First-principles data

| compound | system | functional | remark | stable charge q between the valence and conduction band edges of a-InGa₃Zn₂O₈ [e] |
|---|---|---|---|---|
| a-HfO₂/a-InGa₃Zn₂O₈ interface with a nearby oxygen vacancy | within non-crystalline HfO₂, 0.1 Å from interface no. 2 | TASK | one site in one model; shallow levels aren't counted; the defect moves or rebonds away from this site; a lower structure may be missing | 2 |
| an O vacancy near the interface of amorphous Al2O3 on amorphous InGa3Zn2O8 | 2.0 Å into the amorphous Al2O3 from interface 1 | HISS | one site in one model; shallow levels aren't counted; includes a wider rearrangement of the stack; a lower structure may be missing | 2 |